Compound, Space group, Case, Theory, Remark, Result
CrB-type manganese monoboride, -, "point defect Ni_Mn, 1 in 12", DFT (r2SCAN), -, N(E) within ~0.4 eV of EF 0.370 states/eV per atom; spin polarization near EF 0.77 %; total magnetic moment per cell 23.6 Bohr magnetons; highest spin magnetic moment among all atomic sites 2.329 Bohr magnetons
V4Mo5, C2/m, -, SevenNet-l3i5 (machine-learned potential), -, ΔHf -0.09 eV/atom
SmZn2Al2, I4/mmm, "(100) surface, 4.1 Å film", SevenNet-l3i5 (machine-learned potential), not the ground state, specific surface energy 0.99 J m⁻²
NaZr2AsTe2, R-3m, "point defect Ta_Zr, 1 in 8", hybrid DFT (HSE06), -, ΔE_sub 2.10 eV
Tl2MnBr4Cl2, I4/mmm, -, PET-OMat-S (machine-learned potential), -, ΔHf -0.99 eV/atom
In2Ga2PAs3, Pm, "neutral F interstitial, 32-atom cell, from the pure elements", SevenNet-l3i5 (machine-learned potential), -, formation enthalpy -2.47 eV
LiSb3O8, P21/c, "point defect Zn_Li, 1 in 4", hybrid DFT (HSE06), -, calculated largest eigenvalue gap in the neighborhood of the Fermi level 2.562 eV; calculated electronic gap between occupied and empty levels 0.000 eV
(100) PrSF surface, P4/nmm, 3.9 Å film, GAM, -, highest spin magnetic moment among all atomic sites 2.064 Bohr magnetons
KTl, P63/mmc, "(10-10) surface, 13.9 Å film", r2SCAN+SOC, -, calculated energy gap 0.00 eV
(001) MgInBr3 surface, Pnma, 22.7 Å film, DFT (LDA), -, ionization energy 6.08 eV
Ti2NbRuAl4, Pmmm, "neutral point defect H_i, 32-atom cell", hybrid DFT (HSE06), -, N(E) within ~0.4 eV of EF 0.478 states/eV per atom
Zr5Pb3Se, P63/mcm, "neutral point defect Zr_Pb, 36-atom cell", DFT (r2SCAN), -, N(E) within ~0.4 eV of EF 0.535 states/eV per atom
Ca2CuO2Cl2, I4/mmm, "(100) surface, 9.6 Å film", HSEsol, -, N(E) within ~0.2 eV of EF 0.091 states/eV per atom
(100) Ti2Ag3 surface, P4/nmm, 5.0 Å film, DFT (PBEsol), -, work function 3.92 eV
Hf5SSe8Te, Cm, -, HSE03, -, calculated energy gap 0.85 eV
InGa3As3Sb, R3m, "neutral point defect V_Sb, 32-atom cell, from the pure elements", DFT (r2SCAN), -, formation enthalpy 0.89 eV